DFT results

Q: What does r2SCAN+rVV10 give for Rh$_{2}$LaGeP [No. 107]?
A: The enthalpy of formation is -1.09 eV/atom.

Task: estimate the SevenNet-0 (machine-learned potential) result for Sn$_{2}$NaAgF$_{6}$ [No. 146].
Answer: enthalpy of formation -2.10 eV/atom